Ga3Al2P2Sb3 in Cm, (010) surface, 6.2 Å film | r²SCAN | calculated band gap 0.37 eV
VCrMnGe in F-43m, neutral Cr-on-V antisite, 32-atom cell | r²SCAN (remark: doubtful: the run may have ended in a false, metastable or unconverged electronic or spin state) | density of states within about 0.4 eV of the Fermi energy 0.557 states/eV per atom | spin polarisation of the electronic states near the Fermi level -67.02 % | total spin magnetic moment of the cell 19 μ_B | highest spin magnetic moment among all atomic sites 1.876 μ_B
TiNi3Zn2 in P-3m1, #164 | GGA-PBEsol | density of states within about 0.4 eV of the Fermi energy 0.689 states/eV per atom | modulus of rigidity (Hill average) 38.85 GPa | Young's modulus (Voigt–Reuss–Hill average) 108.6 GPa | C11 288.7 GPa | C12 138.3 GPa | C13 100.0 GPa
Li2CdSb in Fm-3m | DFT-LDA | density of states within about 0.2 eV of the Fermi energy 0.250 states/eV per atom
FeCoSi in Pnma, #62 | PET-OMat-S (machine-learned potential) | E_f -0.40 eV per atom
Y6Ga2Al in P-62m, #189, (10-10) slab, 13.5 Å thick film | BEEF-vdW | density of states within about 0.2 eV of the Fermi energy 1.344 states/eV per atom
SrCuZnGe2 in P4/nmm, #129, (100) slab, 6.4 Å thick film | DFT-LDA | vacuum work function 3.84 eV
Ca2MnN3 in P-1, #2 | PET-OMat-S (machine-learned potential) | modulus of rigidity (Hill average) 49.18 GPa | Young's modulus (Voigt–Reuss–Hill average) 126.5 GPa | Hill-averaged Poisson ratio 0.286 | aggregate compressional wave velocity VP 6.733 km s⁻¹ | speed of sound (shear waves, polycrystal) 3.684 km s⁻¹ | θD^el 513.3 K